formula & symmetry & theory & colour CIELAB (L*) & colour CIELAB (a*) & colour CIELAB (b*) & colour CIELAB (C*) \\
\hline
Sc5Rh4Pd & #123 & r2SCAN & 73 & 7 & 21 & 23 \\
HfPd6Au2 & #12 & r2SCAN & 81 & 0.00 & 5 & 5 \\
La2Cu5Al12 & #166 & r2SCAN & 87 & 0.00 & 3 & 3 \\
LaAuAl & Pnma & r2SCAN & 79 & -1 & 2 & 3 \\
Ir3Ga2S2 & #166 & r2SCAN & 75 & 3 & 6 & 6 \\
Ta2NbPt8 & #12 & r2SCAN & 79 & 1 & 0.00 & 1 \\
Pd2Pt3Ag & #123 & r2SCAN & 88 & 1 & 4 & 5 \\
PrPt5 & #191 & r2SCAN & 85 & -3 & 5 & 6 \\
CeTcAsN & #129 & r2SCAN & 72 & -2 & 10 & 10 \\
Sc4Ga3Sn & #25 & r2SCAN & 73 & 2 & 3 & 4 \\
TiV2Sn & #131 & r2SCAN & 78 & -1 & 3 & 4 \\
PrCuSn2 & Cmcm & r2SCAN & 80 & 1 & 3 & 3 \\